Calculated properties

Mo3WSe8 [Pm]
functional: r2SCAN+rVV10
remark: doubtful: it includes the strain energy of another functional's geometry
ΔE relative to the R3m configuration: 0.524 meV per atom